DFT results

With r2SCAN+rVV10 with HSE06 band edges, we obtain for Fm-3m LuN(100) on P42/nmc ZrO2(001) a band offset VBM(LuN) − VBM(ZrO2) of 3.66 eV and a band offset CBM(LuN) − CBM(ZrO2) of -0.968 eV.

Calculations on the Si3Ge(110) [diamond structure (100)]/NdOCl(001) heterointerface with r2SCAN+rVV10 with HSE06 band edges (remark: 4f levels left out) yield a band offset VBM(Si3Ge) − VBM(NdOCl) of 2.49 eV and a band offset CBM(Si3Ge) − CBM(NdOCl) of -2.62 eV.

Calculations on Si(111) grown on CaZn2P2(0001) with r2SCAN+rVV10 yield a shortest interatomic distance across the interface of 2.45 Å.

Calculations on NiSb2(010) grown on Ag2ZnSiS4(010) with r2SCAN+rVV10 (remark: this method failed a lab check: work of separation) yield an ideal work of separation of 0.508 J/m2.